{"compound": "CsICl", "space_group": "I4/mmm, #139", "system": "element: Cs", "method": "PET-MAD, harmonic (on a structure that the potential relaxed and DFT didn't)", "frequency of the softest zone-centre optic mode with a machine-learning interatomic potential (negative when imaginary) [cm⁻¹]": 26, "ω_max(Γ) (MLIP, no LO-TO splitting) [cm⁻¹]": 193, "minimum phonon frequency over cell-doubling q-points with a machine-learned interatomic potential (negative values denote imaginary frequencies) [cm⁻¹]": 10, "MLIP minimum phonon frequency ω_min (negative if imaginary, otherwise 0) [cm⁻¹]": 0, "upper limit of the phonon spectrum predicted by an ML potential [cm⁻¹]": 193, "⟨ω_ph⟩ (ML potential) [cm⁻¹]": 80}
{"compound": "SnTa2Se4", "space_group": "R-3m, #166", "method": "r2SCAN+rVV10", "theoretical density [g/cm^3]": 8.34, "decomposition energy ΔE_d (compound minus competing phases) [meV atom⁻¹]": 5, "cohesive energy of the solid [eV atom⁻¹]": 5.22}